First-principles data

## weberite-type Ag$_{2}$MgGaF$_{7}$, (011)-oriented surface
r2SCAN results
remark: may be polar
surface energy: 0.74 J/m²